| crystal | symmetry | system | theory | remark | result |
|---|---|---|---|---|---|
| elementary step Al(N(CH3)2)3Br* → Al(N(CH3)2)2Br* + N(CH3)2* over the Al–Sc-terminated (111) surface of Al3Sc | - | - | rev-vdW-DF2 | - | Al-N distance in the transition state (breaking bond) 2.59 Å; magnitude of the transition state's imaginary frequency (rigid slab) 130 cm-1; net Bader charge on the adsorbate in the transition state -1.28 e; zero-point correction to the forward barrier -0.09 eV |
| monoclinic (P21/c) Hf0.5Zr0.5O2 with Al on 12.5% of the cation sites, Ge on 6.25% of the cation sites and compensating vacancies on 3.12% of the O sites | - | stress-free, one quasi-random Hf13Zr13Al4Ge2O62 cell | r2SCAN+rVV10 | - | effective coordination number of Al 4.8; mean bond length of Al 1.876 Å; effective coordination number of Hf 6.4; mean bond length of Hf 2.111 Å; effective coordination number of Zr 6.4; mean bond length of Zr 2.124 Å |
| gas-phase reaction S(NEt2)2 → S(NHEt)(NEt2) + C2H4 | - | - | transition-state theory on ωB97M-V//PBE0-D3(BJ) | not checked against measurements | log10 of the high-pressure rate constant in s⁻¹ (200 °C) -18.3; log10 of the high-pressure rate constant in s⁻¹ (300 °C) -12.7; log10 of the high-pressure rate constant in s⁻¹ (400 °C) -8.8 |
| a-In–Ga–Zn–O with cation ratio In:Ga:Zn = 3:1:2 | - | Ga atom (bonded to 5 O; 3.88 Å from the defect) at interstitial H (charge +1; as a hydroxyl; nearest metals Zn at 2.4 Å, In at 2.7 Å, In at 2.7 Å, In at 2.7 Å and Ga at 3.4 Å) | r2SCAN meta-GGA | not checked against measurements; a learned potential made the glass; without the cell's charged background, about 0.2 eV higher per unit of positive charge; with the core hole its sign may differ | initial-state Ga 1s binding-energy shift (relative to its element's mean in the defect-free film) -0.05 eV; initial-state Ga 1s binding-energy shift (relative to the same atom without the defect) -0.01 eV |
| gas-phase reaction V(SiMe3)Cl3 → VCl3 + SiMe3 | - | - | ωB97M-V//PBE0-D3(BJ) | not checked against measurements; unsure, as CCSD(T) disagrees | bond dissociation enthalpy at 298 K 165.1 kJ/mol; Gibbs energy of reaction at 298 K and 1 bar 114 kJ/mol; Gibbs energy of reaction at 500 K and 1 bar 77 kJ/mol; Gibbs energy of reaction at 700 K and 1 bar 40 kJ/mol |
| m-Hf0.5Zr0.5O2 (100) slab in vacuum (P21/c, 6 cation layers) | - | Hf and Zr in alternate planes, with 2 HF taken up on each face per 27 Å² cell | one-shot HSE06 on r2SCAN+rVV10 orbitals and geometries | not checked against measurements; sensitive to the arrangement of H | change in ionisation energy from the bare film (from the bulk band edge, mean of both faces) 0.11 eV |
| InGaZnO4 | P2/m | N on O's site next to a vacancy of Zn, Ga and Zn ordered in rows, charge -2, spin 1/2, on the O site with 2 Ga and 2 Zn at a mean 2.03 Å, about Cs symmetry, nucleus: Zn with 1 N at 1.95 Å and 4 O at 2.00 to 2.15 Å, 1.95 Å from the atom with the most spin | HSE06 hybrid DFT | the isotropic part lacks core polarization | principal ⁶⁷Zn hyperfine value (smallest in size) -27.8 MHz; principal ⁶⁷Zn hyperfine value (middle in size) -28.9 MHz; principal ⁶⁷Zn hyperfine value (largest in size) -32.2 MHz |
| methylated amorphous SiO2 (a model of SiOCH), with 2.8 Si-CH3 and 1.4 OH per nm² | - | reaction O-H* + Si2H6 → O-SiH3* + SiH4, 1.45 nm² cell, gas at 10 Pa | transition-state theory on HSE06-D3(BJ)//r2SCAN+rVV10 | r2SCAN+rVV10 missed its lab check on sticking probabilities; one patch of a glass that a learned potential made; the slab may have a lower form; with estimated vibrations | log10 of the net rate per site in s⁻¹, ignoring competing reactions (150 °C) -15.3; log10 of the net rate per site in s⁻¹, ignoring competing reactions (250 °C) -12.2; log10 of the net rate per site in s⁻¹, ignoring competing reactions (350 °C) -10.2; log10 of the net rate per site in s⁻¹, ignoring competing reactions (450 °C) -8.6 |
| amorphous oxide of Ga and Zn in the atomic ratio 1:2 | - | O vacancy (charge +1; the missing O was bonded to 1 Ga and 3 Zn; nearest metals Ga at 2.0 Å, Zn at 2.1 Å, Zn at 2.3 Å, Zn at 2.4 Å and Zn at 3.5 Å) | r2SCAN meta-GGA | not checked against measurements; a learned potential made the glass; this form is never the stable one in HSE06 | standard deviation of the whole ESR pattern from In, Ga and H hyperfine splittings 60.5 mT; standard deviation of the whole ESR pattern from In, Ga and H hyperfine splittings (without the nucleus that adds most) 1.1 mT; participation ratio of the spin (as a share of a cell of about 160 atoms) 0.063 |
| the gas-phase dissociation Rh(PMe3) → Rh + PMe3 | - | - | CCSD(T)//ωB97X-D3(BJ) | not checked against measurements; a ground state's spin is unsure; an atom's spin-orbit lowering may be too small | bond dissociation energy at 0 K 2.26 eV |
| 2H-WSe2 | P63/mmc | Sc on W's site | DD-RSH-CAM | less sure for a partly filled d or f shell; a charge may not be stable; this method missed its lab check | transition level above valence band (-2/-3) 1.46 eV; transition level below conduction band (-2/-3) 0.05 eV |
| gas-phase dissociative electron attachment e⁻ + MeSH → CH3 + SH⁻ | - | parent molecule: methanethiol | B2GP-PLYP-D3(BJ)//ωB97X-D3(BJ) | not checked against measurements | thermochemical threshold energy at 0 K 0.85 eV |
| monoclinic hafnium oxide | P21/c | chromium substitutional on hafnium, net spin 2 μB at charge 0 and 3 μB at charge -1 | r2SCAN meta-GGA | such values missed their lab check | relaxation energy (charge 0, from the geometry of charge -1) 0.89 eV; Huang Rhys factor (charge 0, from the geometry of charge -1) 19; effective phonon energy (charge 0, along the 0/-1 configuration coordinate) 39 meV; relaxation energy (charge -1, from the geometry of charge 0) 1.09 eV; Huang Rhys factor (charge -1, from the geometry of charge 0) 24; effective phonon energy (charge -1, along the 0/-1 configuration coordinate) 40 meV |
| gas-phase dissociative electron attachment e⁻ + MoCl4(NCMe) → MoCl3(NCMe) + Cl⁻ | - | NCMe: acetonitrile | PBE0-D3(BJ)//ωB97X-D3(BJ) | not checked against measurements | thermochemical threshold energy at 0 K -0.09 eV |
| a shorted capacitor of polar (Pca21) Hf0.5Zr0.5O2 (001) between Mo(110) electrodes | - | 8 cation planes thick, ordered alloy, bcc Mo strained to fit the film, abrupt single-domain model, polarization counted from cubic fluorite, with 1 O added for each outermost cation at its top interface, at the top electrode | PBEsol on r2SCAN+rVV10 geometries | the same calculation in r2SCAN+rVV10 missed its lab check; includes any change in the interface's bonding | change in the electron barrier on polarization switching (pointing away from the electrode minus toward it) 0.30 eV |
| [Ce(HO2)2(H2O)5]⁺(aq) + HO2⁻(aq) ⇌ [Ce(HO2)3(H2O)3](aq) + 2 H2O | - | ligand, in any protonation state: peroxide | r2SCAN-D4/SMD//B3LYP-D4 with 12 explicit outer waters | the same calculation in ωB97M-V/SMD missed its lab check; the method's mean absolute error on like measurements is 1.9 log units; Ce's f orbital was held fixed, which can move it by several kJ/mol | log10 of the binding constant at 25 °C 5.0 |
| amorphous In-Zn oxide (In:Zn = 1:5) | - | O atom (bonded to 1 In and 3 Zn; 3.41 Å from the defect) at interstitial H (charge -1; as a hydroxyl; nearest metals Zn at 2.3 Å, Zn at 2.4 Å, Zn at 2.4 Å, Zn at 2.5 Å and In at 2.8 Å) | LAK on r2SCAN geometries | such values missed their lab check; a learned potential made the glass; it may ionize in a larger cell; metals trap two of the electrons, and in HSE06 such forms are almost never as stable as charge +1 | quadrupole coupling C_Q of ¹⁷O 2.49 MHz |
| Si3N4 | - | recoiling Si atom, β-Si3N4 structure, bonded to 4 N, 182-atom cell at 0 K, kicked about 3° off [10-10], 51° from pointing at a bonded neighbour, on a line that passes 1.1 Å from the Si atom 2.8 Å ahead, one trajectory after a recoil of 35.7 eV | r2SCAN molecular dynamics | - | number of vacant N sites left 0.00; number of vacant Si sites left 1; number of atoms left out of place (interstitial, shifted or on another element's site) 1; number of atoms that took a like atom's site 0.00; final distance of the struck atom from its site 2.9 Å |
| H/O/TiN(111) with a full O layer on the next-layer N sites and an H:O ratio of 1:3, H sitting on O | - | reaction Ru(tmm)(CO)3 → Ru(tmm)(CO)2* + CO (Ru(tmm)(CO)3 = tricarbonyl(trimethylenemethane)ruthenium), 0.93 nm² cell | optB88-vdW//r2SCAN+rVV10 | not checked against measurements | reaction energy (from the separated reactants to the adsorbed products) 0.13 eV; reaction energy (from the separated reactants to the separated products) 0.41 eV; desorption energy of the gaseous product 0.28 eV |
| the reaction Co(tmeda)Cl* → CoCl* + tmeda* on Al/Co-terminated CoAl(110) | - | tmeda: tetramethylethylenediamine | RPBE//rev-vdW-DF2 | only an estimate, as no saddle converged | activation barrier from the adsorbed reactant 0.55 eV |
| gas-phase reaction Ru(MeCp)(dmpd) + NH3 → Ru(MeCp)(NH2) + Hdmpd | - | dmpd: 2,4-dimethylpentadienyl | PBE0-D3(BJ) | not checked against measurements; the saddle lies below the separated products; the barrier from the reactants' complex may be much higher | activation enthalpy at 298 K (one step, from separated reactants) 85.2 kJ/mol; activation entropy at 298 K and 1 bar (one step, from separated reactants) -165 J/(mol K) |
| Hf0.5Zr0.5O2:Tb (Pca2₁, 12.5% cation-site substitution, 3.12% of O sites vacant for charge balance) | - | stress-free, one quasi-random Hf14Zr14Tb4O62 cell | DFT (PBEsol) | not checked against measurements | mean optical permittivity 5.16 |
| the aqueous cleavage of the Ge-H bond of GeF3-H by HF2⁻ | - | 3 further explicit waters, etchant at 1 mol/L, associative path | LC-ωPBE-D3(BJ)/SMD//B3LYP-D4 | this method missed its lab check; ωB97M-V's barriers for Ge and SiGe are far above those from measured etch rates | Gibbs energy barrier at 25 °C (largest rise from the reactants or any minimum reached first) 60.5 kJ/mol; log10 of the Eyring rate per bond in s⁻¹ (25 °C, 1 mol/L of etchant) 2.2 |
| Zn-precovered Mo(110) (14.3 Zn per nm²) with adsorbed MoO2Br2 | - | 1.12 nm² cell | rev-vdW-DF2 | - | net Bader charge on the adsorbate -0.94 e; work function change on adsorption 0.48 eV; highest harmonic wavenumber of the adsorbate 962 cm-1 |